Computed values

## Sr2AuBi (P4/mmm), neutral Au interstitial, 32-atom cell
r2SCAN+SOC results
density of states N(E) averaged over approximately E_F ± 0.4 eV: 0.321 states/eV per atom

## MgGa (No. 187)
vdW-DF2 results
density of states N(E) averaged over approximately E_F ± 0.2 eV: 0.369 states/eV per atom
mean Fermi velocity ⟨v_F⟩: 12.05 10⁵ m/s

## (001)-oriented Y2NiN2 surface (No. 139), 11.9-Å-thick slab
LDA results
remark: doubtful: it includes the strain energy of another functional's geometry
surface formation energy: 2.0 J m⁻²

## TiPt2S5Se (No. 156), arsenic substituting for selenium, 1 out of 4
MACE-MPA-0+D3(BJ) (machine-learned potential) results
energy of substitution: 1.5 eV

## (010)-oriented SrSn5 surface (No. 71), 13.9-Å-thick slab
TASK results
calculated bandgap: 0.0 eV

## TaNiAl2 (P4/mmm), (110) surface, 10.0 Å film
r²SCAN results
surface formation energy: 2.0 J m⁻²

## (311)-oriented VPt3 surface (No. 221), 4.7-Å-thick slab
MEAM (force field) results
surface formation energy: 2.4 J m⁻²

## (100)-oriented MgLaCu2Al surface (No. 119), 6.2-Å-thick slab
PBEsol results
work function Φ: 3.5 eV